Formula & Space group & Theory & Density [g/cm³] & Mean distance to the nearest neighbour [Å] & Lattice constant a [Å] & Lattice constant c [Å] & Mean distance from the Cd site to its 6 nearest neighbours [Å] \\
\hline
Cd3S2Se & P-3m1 & DFT (PBE) & 6.114 & 2.779 & 3.944 & 9.683 & 2.791 \\